First-principles data

tetragonal LiCa2C3H (space group P4/mbm, #127), (110)-oriented surface, terminated by Li2H2 over Ca, from the bulk band edges; DFT-r2SCAN; ionization potential (IP) 2.21 eV
rhombohedral Sc3InS6 (scandium indium sulfide) (space group R3, #146), Sc vacancy defect, lattice site 3a (0 0 0), growth environment most favourable for its incorporation; r2SCAN with HSE06 band edges (remark: further charges may be stable); formation energy (EF = Eg/2) 1.93 eV
monoclinic Sr2P2S6 (space group P21/c, #14), neutral Sr vacancy defect, Sr-rich conditions; DFT-r2SCAN; change in total magnetic moment 0.0 μ_B
cubic barium stannate, substitutional N on the O site, under the most favorable growth conditions for the defect; r2SCAN with HSE06 band edges; formation energy (EF = Eg/2) 2.84 eV